According to PBEsol, monoclinic PtLi2Na2O4 in Cm, monoclinic has a formation energy of -1.3 eV/atom.
According to vdW-DF-cx, neutral Ta(Hf) (site 1 of 3) in orthorhombic Ru6TaHf5 in Immm, orthorhombic (24-atom simulation cell) has a density of states within about 0.4 eV of the Fermi level of 0.629 states/eV per atom.
According to PBEsol, IrNi2Ge2Si in P4mm has an elastic constant C33 of 280.9 GPa, an elastic constant C44 of 55.03 GPa, a Poisson's ratio (Hill average) of 0.362, a longitudinal speed of sound in a polycrystal of 4.975 km/s, a transverse speed of sound in a polycrystal of 2.312 km/s and an elastic Debye temperature of 325.1 K.
At the r2SCAN level, Ir substituting for Co in LaCoAl in Pbcm (1 in 8) shows a density of states within about 0.4 eV of the Fermi level of 0.681 states/eV per atom.
According to HSE06, Au(Zn) in orthorhombic AlInZnZr in Pmmm, orthorhombic (1/8 substitution) has a density of states within about 0.4 eV of the Fermi level of 0.233 states/eV per atom.
At the r2SCAN level, orthorhombic Au3Rb5O2(100) in Pbam, orthorhombic (11.0-Å-thick slab) shows a surface energy of 0.3 J/m2.
According to r2SCAN, monoclinic Sc6SbSe5(010) in C2/m, monoclinic (11.6-Å-thick slab) has a surface energy of 0.9 J/m2.
According to M11-L, CaF2-type NiSi2 has a density of states within about 0.4 eV of the Fermi level of 0.283 states/eV per atom.
At the PBEsol level, neutral V(S) (site 4 of 7) in trigonal ordered Cd0.125Zn0.875S0.875Se0.125 in P3m1, trigonal (pure-element reservoirs, 48-atom supercell) shows a formation energy of 3.9 eV.
According to r2SCAN, TiTaNi2Al3Si in Pmm2 has a density of states within about 0.4 eV of the Fermi level of 0.617 states/eV per atom, a shear modulus (Hill average) of 63.62 GPa, a Young's modulus (Hill average) of 168.1 GPa, a Poisson's ratio (Hill average) of 0.322, a longitudinal speed of sound in a polycrystal of 6.000 km/s and a transverse speed of sound in a polycrystal of 3.078 km/s.
At the MGGAC level, Zr-site vanadium in rhombohedral ZrNa2TeO6 in R-3, rhombohedral (1/4 substitution) shows a calculated widest gap near the Fermi level of 1.494 eV and a calculated gap between filled and empty levels of 0.000 eV.
According to TM, rhombohedral Pd3S2(10-11) in R32, rhombohedral (13.1-Å-thick slab) has a density of states within about 0.2 eV of the Fermi level of 0.431 states/eV per atom.
According to optB86b-vdW, a (100)-cut slab of NiPtFe (around 8 Å in thickness, indices relative to the ordered structure's axes, outermost Fe exchanged for Pd) has a work function of 5.4 eV.
At the LDA level, trigonal SrLi2Se2(11-20) in P-3m1, trigonal (12.9-Å-thick slab) (remark: doubtful: it includes the strain energy of another functional's geometry) shows a surface energy of 0.7 J/m2.
At the r2SCAN level, tetragonal SnPb3Se4(110) in P4/mmm, tetragonal (6.1-Å-thick slab) shows an electron affinity of 2.9 eV.
According to HISS, Cr substituting for Mn in MnCoO4 in C2/m (1 in 6) has a calculated widest gap near the Fermi level of 2.821 eV, a calculated gap between filled and empty levels of 2.821 eV, a net spin moment of the cell of 23 μB and a largest spin moment on one atom of 2.832 μB.
At the LDA level, orthorhombic AgYSi(100) in Pnma, orthorhombic (14.1-Å-thick slab) shows a calculated band gap of 0.0 eV.
According to LDA, a (110)-cut slab of PdPtSc2 (≈9 Å thick, Pd → Ru substitution at the outermost Pd sites) (remark: doubtful) has a density of states within about 0.2 eV of the Fermi level of 0.616 states/eV per atom.
At the SevenNet-l3i5 (machine-learned potential) level, C(O) (site 4 of 4) in monoclinic TaLaO4 (1/16 substitution) shows a substitution energy of 7.7 eV.
According to TM, a (110) film of Ta4VMo (about 9 Å thick, with Ti for the outermost V) has a density of states within about 0.2 eV of the Fermi level of 1.162 states/eV per atom.
According to r2SCAN, orthorhombic SbPS4(110) in C2221, orthorhombic (10.9-Å-thick slab) (remark: doubtful: the cells may differ in a second way, such as a distortion that only some of them made, so their differences needn't come from the stated change) has an ionization energy of 6.4 eV.
According to BEEF-vdW, Te(Se) in tetragonal Co2CsSe2 in I4/mmm, tetragonal (1/10 substitution) (remark: doubtful: it includes the strain energy of another functional's geometry) has a substitution energy of 0.5 eV.
At the Stillinger-Weber (force field) level, trigonal Zn6Cd6S9Te2Se in P31m, trigonal shows a shear modulus (Hill average) of 36.97 GPa, a Young's modulus (Hill average) of 95.43 GPa, a highest zone-centre vibration of the computed cell of 438.0 cm⁻¹, an energy of mixing from Cd2Zn2S3Se and Cd2Zn2S3Te in the P3m1 structure of -0.250 meV/atom, a Poisson's ratio (Hill average) of 0.291 and a longitudinal speed of sound in a polycrystal of 5.061 km/s.
According to HISS, rhombohedral ordered BaS0.25Se0.75(11-20) in R-3m, rhombohedral (11.5-Å-thick slab) has a calculated smallest direct gap of 2.692 eV.
At the r2SCAN+rVV10 level, monoclinic Mn2ScYCSi2(010) in Cm, monoclinic (9.2-Å-thick slab) shows a work function of 4.0 eV.
According to HSE03, the (11-20) surface of Zr2TiVN4 in R3m (7.7 Å film) has a calculated band gap of 0.0 eV.
According to PET-MAD-S 1.6 (machine-learned potential), monoclinic InAuPd4 in C2/m, monoclinic has a bulk modulus of 143 GPa.
At the r2SCAN+D3(BJ) level, rhombohedral Sb4Se3 in R-3m, rhombohedral shows a calculated gap between filled and empty levels of 0.033 eV.
At the r2SCAN+D3(BJ) level, tetragonal Al2ScSi(100) in I-4m2, tetragonal (5.8-Å-thick slab) shows a density of states within about 0.2 eV of the Fermi level of 0.619 states/eV per atom.
At the optB88-vdW level, neutral Zn(La) (site 1 of 2) in orthorhombic ZnLa3O6 in Cmc21, orthorhombic (pure-element reservoirs, 40-atom supercell) (remark: doubtful: it includes the strain energy of another functional's geometry) shows a formation energy of 8.5 eV.
At the PBEsol level, NbWTi2O8 in Pmmm shows a density of states within about 0.4 eV of the Fermi level of 0.539 states/eV per atom.
According to r2SCAN, the (001) surface of Nb2O2F3 in C2/c (10.7 Å film) has a mean distance to the nearest neighbour of 1.962 Å, a distance between the film's outermost nuclei of 12.06 Å and a shortest distance between two atoms of 1.833 Å.